At the r2SCAN on r2SCAN+rVV10 geometries level, a surface F atom (bonded to Al, and to Ti of the adsorbate; 0.2 Å below the adsorbate-free surface's top heavy atom; one of 2 alike) beside intact adsorbed TiCl4 on AlN(0001), with three F for every four top Al atoms (coverage 1.00 per nm²) (remark: the slab has an unscreened polarization field; a bond of the surface opens) shows a Bader charge of F (ground state) of -0.82 e and a Bader charge of F (with the core hole, counting its charge) of -0.05 e.

According to r2SCAN on r2SCAN+rVV10 geometries, an F atom (in F4W; bonded to W, and to Zr of the surface; F-W 2.18 Å, F-surface Zr 2.10 Å) of the adsorbed product of the step WF5* → WF4* + F* (earlier: WF6 dissociates at its bond to F) on bare monoclinic ZrO2(-111) (coverage 0.75 per nm²) (remark: the product may have lower forms) has a Bader charge of F (ground state) of -0.75 e, a Bader charge of F (with the core hole, counting its charge) of -0.01 e and an adsorbate's gain of Bader electrons with the core hole (which overstates the charge transfer) of 0.31.

At the r2SCAN meta-GGA level, an extra F atom in amorphous Ti47N33O20 (in one cell, at the most stable site, with nearby atoms Ti 2.05, Ti 2.23, Ti 2.25 Å away) (remark: a most stable site has a host atom moved to another place, and a lower one may have been missed; a learned potential made the glass) shows a Bader charge of F of -0.81 e, a rough partial volume of F of 10.7 Å³, a change in the cell's magnetic moment on adding F of 1.49 μB and a largest displacement of a host atom (one of O) of 2.69 Å.

At the r2SCAN on r2SCAN+rVV10 geometries level, an F atom (bonded to Mo, and to 2 Hf of the surface) of intact adsorbed MoF6 on bare m-HfO₂(001) surface (coverage 0.95 per nm²) (remark: the surface is metastable, as it has a lower form; partly dissociated, with a bond stretched by over 18%; at best metastable, as a reacted form is lower; a bond of the surface opens) shows a Bader charge of F (ground state) of -0.74 e, a Bader charge of F (with the core hole, counting its charge) of -0.03 e and an adsorbate's gain of Bader electrons with the core hole (which overstates the charge transfer) of 0.19.